Computed values

a 2-atom Co cluster on Ta(110) (lowest flat-lying form) was studied in r2SCAN+rVV10 (remark: its magnetic state differs between methods), where its min. d(Co–Co), intracluster equals 2.60 Å, its nearest-neighbor distance to a surface Ta atom equals 2.46 Å, its net atomic charge summed over the cluster, Bader method equals -0.97 e, its Hirshfeld net spin population N↑ − N↓ of the cluster equals 3.4 Bohr magnetons and its adhesion energy from a single-point free-cluster reference at the supported geometry (positive if bound) equals 7.65 eV.

Sb on N's site at the I2 stacking fault on (0001) in GaN (P63mc) (charge 0) was studied in r²SCAN, where its antimony Bader net charge at the nearest site to the fault plane equals -0.67 e, its shortest interatomic distance from Sb at the site adjacent to the fault plane (closest site) equals 2.365 Å, its Bader charge of Sb far from the fault equals -0.71 e, its Sb nearest-neighbour distance far from the fault plane equals 2.37 Å and its relaxation volume at a bulk-like site far from the fault plane equals 24.5 Å³.

An O atom (bonded to 2 Ga and 1 Zn at 1.82 to 1.95 Å) in amorphous InGaZnO4 (cooled at 3 K/ps) (defect-free, quenched sample 7) was studied in HSE06 on r2SCAN geometries (remark: such values missed their lab check; a learned potential made the glass), where its C_Q (e²qQ/h) of ¹⁷O equals 4.98 MHz.

the gas-phase dissociative electron attachment e⁻ + SiF(NMe2) → Si(NMe2) + F⁻ was studied in PBE0-D3(BJ)//ωB97X-D3(BJ) (remark: not checked against measurements), where its thermochemical threshold Eth(0 K) equals 2.89 eV.

Within HISS, one N atom replacing one O atom in amorphous Ga-Zn oxide (Ga:Zn atomic ratio 5:1) (O site, first coordination shell in the undefected structure: 3 Ga at 1.87, 1.93, 1.95 Å) (remark: a learned potential made the glass; not checked against measurements, and a related check on crystals missed; one site in one model) is found to have a (+/−) defect level below the bottom of the conduction band of 1.84 eV and a (+/−) defect level above the top of the valence band of 2.46 eV.

Within HSE06 on r2SCAN+rVV10 geometries, polar orthorhombic HfO2 (space group Pca2₁) (coherent (nucleation-free) switching with polar-spacer role reversal, (101) film, +2% biaxial strain) (remark: another path to the same state is lower) is found to have a calculated bandgap (at the transition state) of 6.72 eV.

Within r2SCAN ΔSCF on r2SCAN+rVV10 geometries, a Cl atom (in Cl3Hf; bonded to Hf; Cl-Hf 2.36 Å) of the adsorbed product of the step O-H* + HfCl4 → O-HfCl3* + HCl on GaAs(110) with one OH on each surface Ga atom and one H on each surface As atom (surface concentration Γ = 0.74 nm⁻²) (remark: its lab check passed, but had no case like this; the surface is metastable, as it has a lower form; the product may have lower forms) is found to have a Cl 2p3/2 core-electron binding energy (CEBE) from the adsorbate-free substrate's vacuum level on a scale anchored to one measured line of 203.10 eV.

Within ωB97M-V//ωB97X-D3(BJ), gaseous BMe2(OSiMe3) (name: dimethyl(trimethylsiloxy)borane) is found to have a C 2p contribution to the hole orbital after ionisation without geometry relaxation of 48 %, an O 2p contribution to the hole orbital after ionisation without geometry relaxation of 34 %, a H 1s contribution to the hole orbital after ionisation without geometry relaxation of 5 %, a B 2p contribution to the hole orbital after ionisation without geometry relaxation of 5 %, a C 2s contribution to the hole orbital after ionisation without geometry relaxation of 4 % and an RMS radius of the orbital vacated by vertical ionization of 2.1 Å.

Within HSE06 ΔSCF on r2SCAN+rVV10 geometries, an N atom (bonded to C and W; one of 2 alike) of gaseous bis(tert-butylimido)bis(dimethylamido)tungsten (W(NtBu)2(NMe2)2) (in the isolated-molecule limit) (remark: its lab check passed, but lacked some of these elements) is found to have a binding energy Eb of the nitrogen 1s level with respect to the vacuum level on a scale anchored to one measured peak of 402.13 eV and a N 1s binding energy shift relative to N bonded to 3 H in gas-phase NH3 of -3.39 eV.

wurtzite AlN co-doped with B (4.17% of cation sites) and Lu (4.17% of cation sites) (cell and ions relaxed to zero stress, single Al44B2Lu2N48 SQS cell) was studied in HSE06, where its longitudinal wave velocity along the c axis at constant electric displacement equals 10.29 km/s.

Within RPBE//rev-vdW-DF2, an adlayer of SiH3 on the Si-terminated (111) surface of C54 TiSi2 (periodic surface cell of 1.36 square nanometres) (remark: not checked against measurements; lies above a mixture of thinner and denser layers in rev-vdW-DF2) is found to have an adsorbate formation energy averaged over the layer, 5.9 nm⁻², with chemical potentials set by SiH4(g) and H2(g) of 0.22 eV.

Within r²SCAN, N on O's site in amorphous In-Ga-Zn oxide (In:Ga:Zn = 3:1:1) (at an O site originally bonded to In at 2.03 Å, In at 2.06 Å, In at 2.09 Å, Fermi level at the conduction band minimum, against ½N2 and ½O2) (remark: a learned potential made the glass; not checked against measurements, and a related check on crystals missed; one site in one model) is found to have a defect formation energy E^f[X^q] for q = +1 of 4.86 eV and a defect formation energy E^f[X^q] for q = -1 of 4.79 eV.

polar orthorhombic (Pca21) Hf0.5Zr0.5O2 with La on 6.25% of the cation sites and Ta on 6.25% of the cation sites (film orientation (001), biaxial strain -2%, alloy model: one Hf14Zr14La2Ta2O64 SQS, domain state: single, tensor axes: 1 = long axis, 3 = P direction from the fluorite reference) was studied in r2SCAN+rVV10, where its frozen-ion piezoelectric stress coefficient e33 equals 0.68 C m⁻², its ion-relaxation contribution to e33 equals -1.76 C m⁻² and its clamped-ion elastic modulus C33 equals 450 GPa.

HfF4 adsorbed on the clean Ru(0001) surface (molecular adsorption, coverage 0.99 nm⁻²) was studied in r2SCAN+rVV10, where its net charge of the adsorbed species by Bader partitioning equals -0.41 e and its work function change upon adsorption equals 0.34 eV.

Within ωB97X-D3(BJ), gaseous SiCl2(NCMe) (name: (acetonitrile)dichlorosilicon) is found to have a Hirshfeld charge of the silicon atom of 0.14 e, a Hirshfeld (stockholder) charge of each Cl atom of -0.22 e and a Hirshfeld charge on the acetonitrile ligand of 0.29 e.

the gas-phase dissociative ionization e⁻ + HfCp(OMe) → HfCp + OCH3⁺ (rearranged) + 2 e⁻ was studied in ωB97M-V//ωB97X-D3(BJ) (remark: not checked against measurements; spin-contaminated), where its thermochemical threshold Eth(0 K) equals 12.43 eV.

an interstitial Ga atom in a-SiC:H with 42% H (charge state +1, EF at midgap, averaged over the lowest-energy site of each cell) was studied in r2SCAN+rVV10 on r2SCAN geometries (remark: not checked against measurements; the glass is a bond-switching model), where its solution energy referenced to bulk Ga equals 2.09 eV and its solution energy relative to an isolated Ga atom equals -0.94 eV.

one Pt atom on free-standing pristine monolayer GaSe (where it lands, in a periodic sheet of 64 atoms) was studied in HSE06+rVV10 on r2SCAN+rVV10 geometries, where its HOMO energy relative to the vacuum level on the atom's side equals -6.11 eV and its lowest unoccupied level relative to vacuum on the atom side equals -3.80 eV.

Within RPBE//rev-vdW-DF2, the reaction vtms* → Si(CH3)2(CHCH2)* + CH3* on Cu(111) (vtms: vinyltrimethylsilane, SiC5H12) is found to have an ETS − E(gas-phase reactant) of 2.46 eV.

Within HSE06//r2SCAN+rVV10, the removal of one surface atom as GeH(g) on Si0.5Ge0.5(100), with OH on each dimer's Si and H on its Ge, on alternate sides of the row (in-plane supercell area: 1.23 nm2) (remark: not checked against measurements; an upper bound; its electronic state is in doubt; one random arrangement of the alloy) is found to have a lowest-energy removal cost among the sites examined, any ligands taken off the surface of 5.70 eV.

An In atom (neighbours O at 2.07, 2.19, 2.25, 2.26 and 2.59 Å; H at 1.84 Å; nearest metal In at 3.23 Å; 1.84 Å from the defect) at an O vacancy holding two H (charge 0; as two H on metals; the missing O was bonded to 4 In; nearest metals In at 2.0 Å, In at 2.1 Å, In at 2.9 Å, In at 3.2 Å and In at 3.6 Å) in In2O3 (amorphous) was studied in r2SCAN ΔSCF (remark: not checked against measurements; a learned potential made the glass; the structure isn't a minimum in HSE06), where its In 3d core-level shift (CLS) from the mean In binding energy in the pristine film equals 0.34 eV.

Within ωB97M-V//ωB97X-D3(BJ), gaseous NbEtF4 (name: ethyltetrafluoroniobium) is found to have a Nb 4d AO contribution to the excess-electron MO (optimized anion) of 75 %, a F 2p AO contribution to the excess-electron MO (optimized anion) of 15 %, a share of the attached electron's orbital in the relaxed anion not accounted for by the isolated atoms' occupied shells of 7 % and an RMS orbital radius of the additional electron in the relaxed negative ion of 1.4 Å.

CH3C(O)CHC(CH2)O on Mo(321) was studied in rev-vdW-DF2 (remark: this method missed its lab check), where its formation energy relative to CH4(g), H2O(g) and H2(g) equals 2.02 eV.

A surface Ti atom (bonded to 5 N, and to Cl of the adsorbate; level with the adsorbate-free surface's top heavy atom; one of 4 alike) beside intact adsorbed MoCl5 on bare (100) face of TiN (surface concentration Γ = 0.86 nm⁻²) was studied in RPBE ΔSCF on r2SCAN+rVV10 geometries (remark: its lab check passed, but had no case like this; may be in another magnetic state; its calibration, in a metal, may not carry over; may include a change of magnetic state), where its Ti 2p3/2 binding energy (referenced to the Fermi level, calibrated to one measured line) equals 454.71 eV.

A Ga atom (in C4H10Ga; bonded to 2 C, and to 2 O of the surface) of the adsorbed product of the step O-H* + GaEt3 → O-GaEt2* + C2H6 on SiO2(101) (α-cristobalite, single SiOH: 4.9 nm⁻²) (surface concentration Γ = 0.61 nm⁻²) was studied in PBEsol ΔSCF on r2SCAN+rVV10 geometries (remark: its lab check passed, but had no case like this; its calibration, in a metal, may not carry over; the product may have lower forms), where its Ga 2p3/2 core-electron binding energy (CEBE) from the adsorbate-free substrate's vacuum level on a scale anchored to one measured line equals 1122.57 eV.

An O atom (bonded to 3 In at 2.04 to 2.07 Å) in amorphous In-Ga oxide (In:Ga = 3:1) (defect-free, quenched sample 3) was studied in HSE06 on r2SCAN geometries (remark: such values missed their lab check; a learned potential made the glass), where its C_Q (e²qQ/h) of ¹⁷O equals 5.95 MHz.

Within PBEsol on HSE06 geometries, P replacing Si next to a C vacancy (P_{Si}–V_{C}) in 4H-silicon carbide (4H polytype, charge +2, spin 1/2, on the quasi-cubic site of C and the quasi-cubic site of Si, about C3v symmetry) is found to have a sum of C atomic spin populations of 0.33 electrons, a sum of P atomic spin populations of 0.31 electrons and a sum of Si atomic spin populations of 0.36 electrons.

Within r2SCAN-D4//ωB97X-D3(BJ), gaseous AsOF2 (name: difluorooxoarsenic) (remark: not checked against measurements) is found to have an IP_vert of 11.97 eV, an adiabatic ionization potential of 11.03 eV, a VEA of 3.50 eV, an adiabatic electron affinity of 3.87 eV and an anion vertical detachment energy of 4.12 eV.

Within rev-vdW-DF2 on r2SCAN+rVV10 geometries, lone Ru adatom on a suspended h-BN sheet, one layer thick, with a tetravacancy of one N and its three neighbours, its 6 edge atoms each saturated with one H (remark: not checked against measurements; assumes that the spin changes freely) is found to have a cross-layer diffusion barrier starting at the landing site of 0.50 eV.

one F atom replacing one O atom in amorphous In-Ga oxide (In:Ga atomic ratio 1:2) (at an O site originally bonded to Ga at 1.79 Å, Ga at 1.83 Å) was studied in r²SCAN (remark: a learned potential made the glass; not checked against measurements; one site in one model), where its (+/−) defect level below the bottom of the conduction band equals -0.17 eV.

Within B2GP-PLYP-D3(BJ)//ωB97X-D3(BJ), non-resonant production of the Ge⁺/Cl⁻ ion pair by electron impact on gaseous GeCl (remark: not checked against measurements) is found to have a thermochemical threshold Eth(0 K) of 8.24 eV.

Within LAK on r2SCAN geometries, Si3Ge:Te (P-4m2, 4.17% of Si sites, [Te] = 1.5×10²¹ cm⁻³) (ordered alloy, periodic array of neutral dopants, site beside 2 Si and 2 Ge, at the undoped r2SCAN lattice, site symmetry mm2, no spin-orbit coupling) (remark: not checked against measurements; another form is close in energy, and other methods may prefer it) is found to have an energy of the conduction valley at 0.33 of the way from Γ to Z relative to the band edge (undoped host) of 0.156 eV and a change on doping in the energy of the conduction valley at 0.33 of the way from Γ to Z relative to the band edge of -0.170 eV.